DFT results

Task: estimate the scalar-relativistic MP2 result for the isolated neutral Sc–Cs diatomic system (lowest-energy state found, with respect to the isolated atoms) (remark: not checked against measurements).
Answer: interatomic potential at 1.5 Å 32.20 eV, interatomic potential at 1.6 Å 23.08 eV, interatomic potential at 1.8 Å 11.77 eV, interatomic potential at 2 Å 6.016 eV, interatomic potential at 2.2 Å 3.163 eV and interatomic potential at 2.4 Å 1.829 eV

Task: estimate the scalar-relativistic LDA result for the isolated neutral K–Ag diatomic system (lowest-energy state found, with respect to the isolated atoms) (remark: not checked against measurements).
Answer: interatomic potential at 0.6 Å 918.3 eV, interatomic potential at 0.7 Å 536.9 eV, interatomic potential at 0.8 Å 315.6 eV, interatomic potential at 0.9 Å 192.4 eV, interatomic potential at 1 Å 121.7 eV and interatomic potential at 1.1 Å 78.96 eV